| Formula | Symmetry | System | Method | Calculated band-gap energy [eV] |
|---|---|---|---|---|
| Zr2AuZn | P4/mmm | (110) surface, 4.4 Å film | HSE06 | 0.0 |